Simulation summary

| crystal | symmetry | system | method | calculated band gap [eV] |
|---|---|---|---|---|
| intermetallic SrPd2In | R-3m | (10-10) surface plane, 8.0 Å film | r2SCAN | 0.00 |
| Hf5N4 | I4/m | (101) surface, 11.5 Å film | HSE06 | 0.00 |
| SiGe3S4Se4 | P1 | - | HSE06+D3 | 3.21 |
| Cs2ZrCl4Br2 | C2/m | (110) surface plane, 12.7 Å film | WC | 3.27 |